Simulation summary

| compound | case | theory | remark | log10 of the equilibrium fractional coverage by the intact molecule at 250 °C, ignoring reactions |
|---|---|---|---|---|
| amorphous SiO₂ with 4.1 OH per 100 Å² of surface | Mo(CO)6 adsorbed on a full inhibitor layer of butanoic acid (bound by nPrCOOH + OH* → C4H7O2* + H2O; 3.4 per nm²), 1.45 nm² cell, gas at 10 Pa | transition-state theory on optB88-vdW//r2SCAN+rVV10 | not checked against measurements; one patch of a glass that a learned potential made; the slab has a lower form; with estimated vibrations | -6.2 |